{"formula": "vapor-phase oxidative addition (OA) step Ni(CO)3 + SiHCl3 → NiH(SiCl3)(CO)3", "xc": "collision-limit rate theory on ωB97M-V//ωB97X-D3(BJ)", "remark": "this method missed its lab check on rates; no saddle was found, and the real rate may be far lower; may be far slower at low pressure; the bond is only partly broken in the product", "log10 P_rxn per collision (upper limit, 100 °C, high-P limit)": -1.4, "log10 P_rxn per collision (upper limit, 200 °C, high-P limit)": -2.2, "log10 P_rxn per collision (upper limit, 300 °C, high-P limit)": -2.7, "log10 P_rxn per collision (upper limit, 400 °C, high-P limit)": -3.0}
{"formula": "exchange reaction ScCl3(g) + GeH4(g) → ScHCl2(g) + GeH3Cl(g)", "xc": "collision-limit rate theory on ωB97M-V//ωB97X-D3(BJ)", "remark": "not checked against measurements; no saddle was found, and the real rate may be far lower", "log10 P_rxn per collision (upper limit, 100 °C, high-P limit)": -19.5, "log10 P_rxn per collision (upper limit, 200 °C, high-P limit)": -15.0, "log10 P_rxn per collision (upper limit, 300 °C, high-P limit)": -12.1, "log10 P_rxn per collision (upper limit, 400 °C, high-P limit)": -10.0}